SiH₂Cl₂(ads) → SiH₂Cl(ads) + Cl(ads) on Si-terminated NiSi₂(111) at an Cl precoverage of 8.7 nm⁻², A = 1.15 nm²
functional: harmonic transition-state theory on optB88-vdW//rev-vdW-DF2
remark: the same calculation in rev-vdW-DF2 missed its lab check on clean surfaces' barriers; the barrier may be too high, as the path starts above the reactants' lowest state; the surface itself rearranges; the layer rearranges into a higher form than its reference, and a lower one may exist
log10 of the reactive uptake coefficient at 300 °C, excluding site blocking by the layer: -29.1

otherwise H-covered Si(110), reaction Si2H6(g) → SiH3* + SiH3* (dissociative adsorption) at two top atoms that face each other across a trough (bare Si and bare Si), 1.25 nm² cell
functional: transition-state theory on HSE06-D3(BJ)//r2SCAN+rVV10
remark: r2SCAN+rVV10 missed its lab check on barriers; a barrierless path may exist
decadic logarithm of the rate per available site in 1/s, from the gas phase over the barrier, at 1 Torr and 400 °C: 1.8
decadic logarithm of the rate per available site in 1/s, from the gas phase over the barrier, at 1 Torr and 600 °C: 2.0
decadic logarithm of the rate per available site in 1/s, from the gas phase over the barrier, at 1 Torr and 800 °C: 2.2
decadic logarithm of the rate per available site in 1/s, from the gas phase over the barrier, at 1 Torr and 1000 °C: 2.3
log10 of the rate constant in s⁻¹ from the adsorbed state at 400 °C: 8.1
log10 of the rate constant in s⁻¹ from the adsorbed state at 600 °C: 8.8

InGaZnO₄ with an amorphous structure, reaction Zn-O + H2 → Zn-H + H-O of one molecule with one Zn-O bond, one representative 2.06 Å bond forming angles of 84°, 115° and 138° at O, with 5 O ligands on the attacked Zn and 2 Zn and 2 In on the leaving O
functional: rev-vdW-DF2 on r2SCAN+rVV10 geometries
remark: barely checked against measurements; a learned potential made the glass; probably about 0.2 eV too low, to judge by coupled cluster on molecules; the search is unsure in glasses with a metal; reducing the cations instead may be far more favourable
E(TS) − E(free molecule) − E(empty glass): 1.48 eV
activation energy E_a from the lowest-energy pre-reaction state at the bond: 0.86 eV

the reaction N2O* → N2* + O* on Mo(110) precovered with 8.9 Cl per nm², 1.12 nm² cell
functional: r2SCAN+rVV10//rev-vdW-DF2
remark: the same calculation in rev-vdW-DF2 missed its lab check on clean surfaces' barriers; the layer rearranges into a higher form than its reference, and a lower one may exist; an adsorbed state may be short-lived; the barrier may be far too high, as the path may not begin at the reactant's lowest pose
E_a from the adsorbed reactant: 0.46 eV

monoclinic ZrO₂, N–La complex (N_O–La_Zr), charge -1, spin 1/2, on the O site with 4 Zr at a mean 2.21 Å, about C1 symmetry, nucleus: O with 2 Zr at 1.98 to 2.07 Å and 1 La at 2.24 Å, 4.49 Å from the atom with the most spin
functional: PBEsol on HSE06 geometries
remark: this charge is never the stable one
isotropic ¹⁷O hyperfine constant A_iso: -8.14 MHz
anisotropic part b of the ¹⁷O hyperfine interaction (A∥ = a_iso + 2b): -5.19 MHz
¹⁷O quadrupolar coupling constant C_Q: 0.99 MHz
spin density integrated over the atom's Voronoi cell: 0.032 electrons

attack by H₂O₂, with retention of its O–O bond, that ruptures the Hf–O bond of a Hf(OH)₃-OHf(OH)₃ cluster representing HfO₂ in aqueous medium, explicit solvation by 3 further H2O, 1 mol dm⁻³ etchant, mechanism in which the metal first coordinates the new ligand
functional: B3LYP-D4/C-PCM
remark: this method missed its lab check; the metal has fewer neighbors than in many solids, so may react far more easily than its film; the metal may hold too few waters; ωB97M-V's barriers on metals are below measured ones; forms with a further bridge, which can be much lower, were left out
ΔG at 25 °C from the lower to the upper of the two points defining the ωB97M-V barrier: 45.4 kJ mol⁻¹

Cl-covered GaN(0001), θ = 0.75 per top Ga atom, one impact of a neutral 50 eV Ar atom, normal incidence (polar angle 0°), impact parameter 0.1 Å to the highest atom (Cl), 0.13 Å to Cl 2.1 Å above the top and 0.40 Å to Ga at the top, slab temperature 0 K
functional: DFT-r2SCAN
remark: not checked against measurements; one trajectory, not a mean
net impact-induced energy change after slab relaxation, counting departed species at rest and taking the unimpacted slab plus free projectile as zero: 3.79 eV

the reaction Ir(CO)3* → Ir(CO)2* + CO* on Ir(100)
functional: r2SCAN+rVV10//rev-vdW-DF2
remark: this method puts whole depositions too far uphill
ΔE of reaction with adsorbates at infinite separation: -0.27 eV

fluorinated m-HfO₂(1̄11) (18.3 F/nm²), one impact of a neutral 50 eV Kr atom, impinging along the normal, aimed 0.1 Å from the highest Hf, with the line 0.54 Å from an F atom 1.8 Å over the top and 0.10 Å from an Hf atom in the top level, surface at 0 K
functional: DFT-r2SCAN
remark: not checked against measurements; one trajectory, not a mean
net impact-induced energy change after slab relaxation, counting departed species at rest and taking the unimpacted slab plus free projectile as zero: 7.93 eV

rutile GeO₂ in No. 136, Ga–Ga complex (Ga_Ge–Ga_Ge), charge 0, spin 1, about Cs symmetry, nucleus: O with 2 Ge at 1.96 to 2.02 Å and 1 Ga at 2.08 Å, 3.0 Å from the atom with the most spin
functional: DFT-HSE06
isotropic ¹⁷O hyperfine constant A_iso: -27.3 MHz
anisotropic part b of the ¹⁷O hyperfine interaction (A∥ = a_iso + 2b): -63.1 MHz
¹⁷O quadrupolar coupling constant C_Q: -11.7 MHz
asymmetry parameter of the electric-field-gradient (EFG) tensor: 0.35
spin density integrated over the atom's Voronoi cell: 0.830 electrons
s-orbital spin population in the atom's PAW sphere: 0.013 electrons

zinc blende GaAs, Ga–C complex (Ga_As–C_As), charge -1, Cs symmetry, local vibrational mode: the 2nd highest of 3
functional: DFT-r2SCAN
remark: the structure may be metastable in r2SCAN; a nearby empty level may soften the modes too much; may depend on the cell's size and k-points
change in harmonic wavenumber when the defect's carbon-12 atom is replaced by carbon-13: -20.7 cm⁻¹

attack by H₂O₂, with retention of its O–O bond, that ruptures the Y–O bond of an YCl₂(H₂O)-OY(OH)₂(H₂O) cluster representing Y₂O₃ in aqueous medium, explicit solvation by 3 further H2O, 1 mol dm⁻³ etchant, mechanism in which the metal first coordinates the new ligand
functional: ωB97M-V/C-PCM//B3LYP-D4
remark: this method missed its lab check; includes the metal's uptake of water; the metal may hold too few waters; forms with a further bridge, which can be much lower, were left out
Gibbs free energy of the reactant complex relative to the separated reactants at 25 °C: -136.0 kJ mol⁻¹
Gibbs free energy of the first transition state (Y-O bond formation) relative to the separated reactants at 25 °C: -143.4 kJ mol⁻¹
ΔG of the second intermediate vs. separated reactants (bond intact, new ligand other than H2O on the metal, 25 °C): -192.4 kJ mol⁻¹
G(TS3, Y-O breaking + H transfer) − G(separated reactants) at 25 °C: -133.4 kJ mol⁻¹
free energy of the product complex with respect to the isolated reactants at 25 °C: -145.4 kJ mol⁻¹

rock salt PbS, Mg in an interstitial position
functional: DFT-HSE06
remark: a further charge may be stable; a lower state may be missing; this method missed its lab check
highest thermodynamically stable charge state: 2 e
q_min (lowest stable charge state): 0.00 e

amorphous In-Ga oxide (In:Ga = 1:2), Ga atom (bonded to 5 O at 1.90 to 2.03 Å), defect-free, quenched sample 5
functional: LAK on r2SCAN geometries
remark: such values missed their lab check; a learned potential made the glass; the sign means little, as η is near 1
⁷¹Ga QCC (C_Q): 16.1 MHz

alpha-Ge, Cr in an interstitial position, at the measured lattice, charge +1, spin 5/2, about Td symmetry, nucleus: Cr with 10 Ge at 2.57 to 2.86 Å, part of the defect and with the most spin
functional: DFT-HSE06
remark: not checked against measurements
⁵³Cr quadrupole coupling constant: 0.00 MHz

NH₄⁺-assisted cleavage by F⁻ of the Si–N bond in a Si(CH₃)(OH)₂-NHSiH₃ cluster representing SiCN in water, 3 additional explicit water molecules, 1 M preassociated etchant, associative pathway
functional: PBE0-D3(BJ)/SMD//B3LYP-D4
remark: this method missed its lab check
free energy of the product complex with respect to the isolated reactants at 25 °C: -11.4 kJ mol⁻¹